Calculated properties

## body-centered tetragonal indium(101)/rhombohedral boron subphosphide (0001)
r²SCAN+rVV10 results
remark: this method failed a lab check: work of separation
work of separation: 1.94 J/m²